Compound, Case, Method, Remark, "NH binding energy referenced to the free radical (EF at the valence band edge EV of amorphous InGaZn4O7, positive if favorable) [eV]", Energy required to remove the bound NH as a free radical with the electron chemical potential at mid-gap of amorphous InGaZn4O7 [eV]
O vacancy with added NH near the interface of amorphous HfO2 on amorphous InGaZn4O7, distance from interface 1 into the amorphous HfO2: 0.2 Å, HISS, one site in one model; the defect moves or rebonds away from this site; a lower structure may be missing; the passivant doesn't stay bonded at the defect; a nearby site is lower; a lower state of another sort isn't counted; includes a wider rearrangement of the stack; an unsure charge correction; not checked against measurements, 8.35, 2.21